cubic diamond (C), Li(i)^{×} center, 32-atom supercell, elemental reference states / PBE / ΔEf: 8.32 eV